Formula, Case, Theory, Remark, Result
pristine W(110), "Si atom (bonded to 2 N and 2 C) of intact adsorbed SiMe2(NMe2)2, surface coverage 0.88 nm⁻²", r²SCAN ΔSCF on r²SCAN+rVV10 geometries, "not checked against measurements; at best metastable, as a reacted form is lower", "initial-state part of the Si 2p3/2 shift (relative to Si bonded to 2 N and 2 C in gaseous SiMe2(NMe2)2, after adding the adsorbate-free surface's work function) 3.00 eV"
Ru(0001) surface with a 1/4 ML p(2×2) oxygen adlayer in hcp hollow sites, "Si atom (bonded to N and 3 C) of intact adsorbed SiMe3(NMe2), surface coverage 0.99 nm⁻²", r²SCAN ΔSCF on r²SCAN+rVV10 geometries, not checked against measurements, "initial-state part of the Si 2p3/2 shift (relative to Si bonded to N and 3 C in gaseous SiMe3(NMe2), after adding the adsorbate-free surface's work function) 1.71 eV"
pristine Rh(111), "Si atom (bonded to 4 O) of intact adsorbed Si(OEt)4, surface coverage 1.01 nm⁻²", r²SCAN ΔSCF on r²SCAN+rVV10 geometries, not checked against measurements, "initial-state part of the Si 2p3/2 shift (relative to Si bonded to 4 O in gaseous Si(OEt)4, after adding the adsorbate-free surface's work function) 2.72 eV"
pristine Ir(111), "Si atom (bonded to 2 N and 2 C) of intact adsorbed SiMe2(NMe2)2, surface coverage 0.98 nm⁻²", r²SCAN ΔSCF on r²SCAN+rVV10 geometries, not checked against measurements, "initial-state part of the Si 2p3/2 shift (relative to Si bonded to 2 N and 2 C in gaseous SiMe2(NMe2)2, after adding the adsorbate-free surface's work function) 3.30 eV"